{"formula": "dried non-crystalline SiO2 featuring exposed, strained Si sites and free OH groups at an areal density of 1.4 nm⁻²", "case": "tetrakis(ethylmethylamido)hafnium adsorbed, 1.45 nm² slab cell, gas phase at 10 Pa", "xc": "transition-state theory on r2SCAN+rVV10", "remark": "not checked against measurements; one patch of a glass that a learned potential made; the slab has a lower form", "log₁₀ of the equilibrium fractional surface coverage of the undissociated molecule at 250 °C, reactions excluded": 0.0}
{"formula": "pristine Ru(0001)", "case": "(benzene)(1,3-cyclohexadiene)ruthenium adsorbed on a full inhibitor layer of acetic acid (bound by AcOH → C2H3O2* + ½ H2; 7.6 per nm²), 1.57 nm² slab cell, gas phase at 10 Pa", "xc": "transition-state theory on rev-vdW-DF2//r2SCAN+rVV10", "remark": "not checked against measurements; with estimated vibrations", "log₁₀ of the equilibrium fractional surface coverage of the undissociated molecule at 250 °C, reactions excluded": -11.5}
{"formula": "pristine W(110)", "case": "HfCl4 adsorbed on a full inhibitor layer of benzenethiol (bound by PhSH → C6H5* + S* + ½ H2; 2.0 per nm²), less one molecule per cell,, 1.48 nm² slab cell, gas phase at 10 Pa", "xc": "transition-state theory on optB88-vdW//r2SCAN+rVV10", "remark": "not checked against measurements; with estimated vibrations", "log₁₀ of the equilibrium fractional surface coverage of the undissociated molecule at 250 °C, reactions excluded": 0.0}
{"formula": "bare TiN(100) surface", "case": "bis(tert-butylimido)bis(dimethylamido)molybdenum adsorbed on a full inhibitor layer of pyridine (bound by pyridine → C5H4N* + ½ H2; 4.5 per nm²), less one molecule per cell,, 1.78 nm² slab cell, gas phase at 10 Pa", "xc": "transition-state theory on rev-vdW-DF2//r2SCAN+rVV10", "remark": "not checked against measurements; with estimated vibrations", "log₁₀ of the equilibrium fractional surface coverage of the undissociated molecule at 250 °C, reactions excluded": -10.7}
{"formula": "a-Al2O3 (7.2 OH/nm²)", "case": "BCl3 adsorbed, 1.11 nm² slab cell, gas phase at 10 Pa", "xc": "transition-state theory on rev-vdW-DF2//r2SCAN+rVV10", "remark": "not checked against measurements; includes a surface proton's move; one patch of a glass that a learned potential made; the slab has a lower form", "log₁₀ of the equilibrium fractional surface coverage of the undissociated molecule at 250 °C, reactions excluded": 0.0}
{"formula": "hydroxylated monoclinic ZrO2(-111), with 4.5 bridging OH per nm²", "case": "tricarbonyl(trimethylenemethane)ruthenium adsorbed on a full inhibitor layer of aniline (bound by aniline + OH* → C6H6N* + H2O; 2.3 per nm²), 1.33 nm² cell, gas at 10 Pa", "xc": "transition-state theory on rev-vdW-DF2//r2SCAN+rVV10", "remark": "not checked against measurements; with estimated vibrations", "log₁₀ of the equilibrium fractional surface coverage of the undissociated molecule at 250 °C, reactions excluded": -6.7}
{"formula": "Cu2O(100) slab with 5.6 bridge-bonded OH per nm² (native Cu oxide model)", "case": "bis(ethylcyclopentadienyl)ruthenium adsorbed, 1.43 nm² slab cell, gas phase at 10 Pa", "xc": "transition-state theory on HSE06-D3(BJ)//r2SCAN+rVV10", "remark": "not checked against measurements", "log₁₀ of the equilibrium fractional surface coverage of the undissociated molecule at 250 °C, reactions excluded": -2.5}
{"formula": "amorphous Si3N4 with 4.3×10¹⁴ cm⁻² NH2 and 4.3×10¹⁴ cm⁻² NH", "case": "(cyclopentadienyl)trimethoxohafnium adsorbed on a full inhibitor layer of acetylacetone (enol) (bound by Hacac + NH2* → C5H7O2* + NH3; 3.4 per nm²), 1.16 nm² slab cell, gas phase at 10 Pa", "xc": "transition-state theory on ωB97M-V//r2SCAN+rVV10", "remark": "not checked against measurements; one patch of a glass that a learned potential made; the slab has a lower form; with estimated vibrations", "log₁₀ of the equilibrium fractional surface coverage of the undissociated molecule at 250 °C, reactions excluded": -6.4}
{"formula": "amorphous HfO2 with no terminating surface groups", "case": "MoCl5 adsorbed, 1.19 nm² slab cell, gas phase at 10 Pa", "xc": "transition-state theory on rev-vdW-DF2//r2SCAN+rVV10", "remark": "this method missed its lab check on desorption; one patch of a glass that a learned potential made", "log₁₀ of the equilibrium fractional surface coverage of the undissociated molecule at 250 °C, reactions excluded": 0.0}
{"formula": "amorphous Ta2O5 with 4.7 OH per nm², carrying the product of Mo(CO)6 → Mo(CO)5* + CO", "case": "H2 adsorbed, 1.27 nm² cell, gas at 10 Pa", "xc": "transition-state theory on HSE06-D3(BJ)//r2SCAN+rVV10", "remark": "not checked against measurements; one patch of a glass that a learned potential made; the slab has a lower form", "log₁₀ of the equilibrium fractional surface coverage of the undissociated molecule at 250 °C, reactions excluded": -7.0}
{"formula": "a-TiO2 (4.1 OH/nm²)", "case": "HfCl4 adsorbed, 1.46 nm² slab cell, gas phase at 10 Pa", "xc": "transition-state theory on ωB97M-V//r2SCAN+rVV10", "remark": "not checked against measurements; one patch of a glass that a learned potential made", "log₁₀ of the equilibrium fractional surface coverage of the undissociated molecule at 250 °C, reactions excluded": 0.0}
{"formula": "Ge(100) (2×1) reconstructed surface with every dimer atom capped by one H", "case": "SiH4 adsorbed, 1.28 nm² slab cell, gas phase at 10 Pa", "xc": "transition-state theory on HSE06-D3(BJ)//r2SCAN+rVV10", "remark": "not checked against measurements", "log₁₀ of the equilibrium fractional surface coverage of the undissociated molecule at 250 °C, reactions excluded": -7.2}
{"formula": "pristine Cu(111)", "case": "(cyclopentadienyl)tris(dimethylamido)hafnium adsorbed on a full inhibitor layer of butyl(dimethylamino)dimethylsilane (bound by SiMe2(nBu)(NMe2) → SiC8H20N* + ½ H2; 1.3 per nm²), less one molecule per cell,, 1.48 nm² slab cell, gas phase at 10 Pa", "xc": "transition-state theory on rev-vdW-DF2//r2SCAN+rVV10", "remark": "not checked against measurements; with estimated vibrations", "log₁₀ of the equilibrium fractional surface coverage of the undissociated molecule at 250 °C, reactions excluded": -5.9}
{"formula": "pristine Co(0001)", "case": "H2O adsorbed on a full inhibitor layer of bis(dimethylamino)dimethylsilane (bound by SiMe2(NMe2)2 → SiC6H17N2* + ½ H2; 0.7 per nm²), 1.47 nm² slab cell, gas phase at 10 Pa", "xc": "transition-state theory on r2SCAN+rVV10", "remark": "this method missed its lab check on layers' densities and losses", "log₁₀ of the equilibrium fractional surface coverage of the undissociated molecule at 250 °C, reactions excluded": -6.5}
{"formula": "pristine Mo(110)", "case": "dicarbonyl(methylcyclopentadienyl)(nitrosyl)molybdenum adsorbed on a full inhibitor layer of bis(dimethylamino)dimethylsilane (bound by SiMe2(NMe2)2 → SiC6H17N2* + ½ H2; 2.0 per nm²), 1.54 nm² slab cell, gas phase at 10 Pa", "xc": "transition-state theory on rev-vdW-DF2//r2SCAN+rVV10", "remark": "not checked against measurements; with estimated vibrations", "log₁₀ of the equilibrium fractional surface coverage of the undissociated molecule at 250 °C, reactions excluded": -9.0}